DFT results

Formula	System	Functional	Remark	Electric quadrupole coupling constant C_Q of the ²H nucleus [MHz]	EFG asymmetry parameter η
a-In–Ga–Zn–O with cation ratio In:Ga:Zn = 5:1:3	H atom (neighbours Zn at 1.71 Å (which has 3 O), In at 1.90 Å (5 O); nearest O at 2.58 and 2.63 Å) at interstitial H (charge -1; as H on metal; nearest metals Zn at 1.7 Å, In at 1.9 Å, In at 2.9 Å, Zn at 3.1 Å and In at 3.5 Å)	r2SCAN	such values missed their lab check, which had only other elements; a learned potential made the glass; usually not the lowest form at this charge; includes a lasting rearrangement of the glass	0.053	0.43
amorphous InGaZnO4	H atom (neighbours Zn at 1.80 Å (which has 3 O), In at 1.92 Å (5 O); nearest O at 2.60 and 2.62 Å) at an O vacancy holding one H (charge +1; as H on metal; the missing O was bonded to 1 In, 1 Ga and 2 Zn; nearest metals Zn at 2.1 Å, Ga at 2.1 Å, In at 2.1 Å, Zn at 2.3 Å and Zn at 3.3 Å)	HSE06 on r²SCAN geometries	such values missed their lab check, which had only other elements; a learned potential made the glass	0.051	0.29
a-In–Ga–Zn–O with cation ratio In:Ga:Zn = 2:1:1	H atom (of a hydroxyl; nearest O at 0.967 and 2.56 Å; its O has In at 2.17 Å (which has 6 O), In at 2.25 Å (6 O), In at 2.29 Å (6 O)) at interstitial H (charge +1; as a hydroxyl; nearest metals In at 2.7 Å, In at 2.7 Å, In at 2.8 Å, In at 3.2 Å and Ga at 3.4 Å)	HSE06 on r²SCAN geometries	such values missed their lab check, which had only other elements; a learned potential made the glass	0.301	0.03
a-In–Ga–Zn–O with cation ratio In:Ga:Zn = 3:1:1	H atom (of a hydroxyl; nearest O at 0.967 and 2.45 Å; its O has Ga at 2.15 Å (which has 5 O), In at 2.16 Å (5 O)) at interstitial H (charge +1; as a hydroxyl; nearest metals Ga at 2.6 Å, In at 2.6 Å, In at 2.6 Å, In at 3.0 Å and Zn at 3.2 Å)	LAK on r²SCAN geometries	such values missed their lab check, which had only other elements; a learned potential made the glass	0.300	0.03
a-In–Ga–Zn–O with cation ratio In:Ga:Zn = 3:2:1	H atom (neighbours In at 1.79 Å (which has 4 O), Zn at 1.92 Å (4 O); nearest O at 2.52 and 2.75 Å) at an O vacancy holding two H (charge +2; as one H on metal and a hydroxyl; the missing O was bonded to 2 In and 1 Zn; nearest metals In at 1.9 Å, Zn at 2.3 Å, In at 2.6 Å, Ga at 2.9 Å and Ga at 3.3 Å)	HSE06 on r²SCAN geometries	such values missed their lab check, which had only other elements; a learned potential made the glass	0.067	0.13
amorphous In2O3	H atom (of a hydroxyl; nearest O at 0.985 and 2.04 Å; its O has In at 2.24 Å (which has 6 O), In at 2.27 Å (6 O)) at interstitial H (charge -1; as a hydroxyl; nearest metals In at 2.6 Å, In at 2.7 Å, In at 3.0 Å, In at 3.1 Å and In at 3.2 Å)	HSE06 on r²SCAN geometries	such values missed their lab check, which had only other elements; a learned potential made the glass; it may ionize in a larger cell; metals trap two of the electrons, and in HSE06 such forms are almost never as stable as charge +1; includes a lasting rearrangement of the glass	0.241	0.03
amorphous In-Ga oxide (In:Ga = 1:1)	H atom (of a hydroxyl; nearest O at 0.993 and 1.77 Å; its O has Ga at 1.93 Å (which has 5 O), In at 2.12 Å (5 O)) at interstitial H (charge +1; as a hydroxyl; nearest metals Ga at 2.4 Å, In at 2.6 Å, In at 2.6 Å, In at 2.9 Å and In at 3.2 Å)	r2SCAN	such values missed their lab check, which had only other elements; a learned potential made the glass	0.212	0.11
amorphous In-Ga-Zn oxide (In:Ga:Zn = 1:4:1)	H atom (neighbours Ga at 1.62 Å (which has 5 O), Ga at 2.19 Å (4 O); nearest O at 2.44 and 2.63 Å) at interstitial H (charge -1; as H on metal; nearest metals Ga at 1.6 Å, Ga at 2.2 Å, Ga at 3.2 Å, Ga at 3.3 Å and In at 3.4 Å)	HSE06 on r²SCAN geometries	such values missed their lab check, which had only other elements; a learned potential made the glass; usually not the lowest form at this charge; includes a lasting rearrangement of the glass	0.071	0.06